Crystal  Symmetry  System  Functional  Result
beta-Ga₂O₃  -  gallium-site manganese, charge +1, spin 3/2, on the Ga site with 6 O at a mean 2.00 Å, about Cs symmetry, nucleus: Ga with 4 O at 1.82 to 1.87 Å, 3.35 Å from the atom with the most spin, mean of 2 alike  PBEsol on HSE06 geometries  e²qQ/h for ⁶⁹Ga 16.9 MHz; ∫(ρ↑ − ρ↓) dV over the atom's Voronoi cell 0.005 electrons
GaN  -  missing gallium atom next to nitrogen-site fluorine, charge 0, spin 1/2, about C1 symmetry, nucleus: Ga with 4 N at 1.94 to 1.95 Å, 4.74 Å from the atom with the most spin  r2SCAN on HSE06 geometries  e²qQ/h for ⁶⁹Ga 1.53 MHz; ∫(ρ↑ − ρ↓) dV over the atom's Voronoi cell 0.003 electrons
InGaZnO₄  P2/m  gallium-site silicon next to zinc-site lithium, Ga and Zn ordered in rows, charge +1, spin 1/2, about C1 symmetry, nucleus: Ga with 4 O at 1.84 to 1.87 Å, 2.66 Å from the atom with the most spin  HSE06 hybrid DFT  e²qQ/h for ⁶⁹Ga 8.55 MHz; quadrupolar asymmetry parameter ηQ 0.60; ∫(ρ↑ − ρ↓) dV over the atom's Voronoi cell -0.004 electrons; Ns↑ − Ns↓ in the atom's PAW sphere -0.002 electrons; p-orbital spin population in the atom's PAW sphere -0.004 electrons; integrated d spin density inside the atomic PAW sphere 0.001 electrons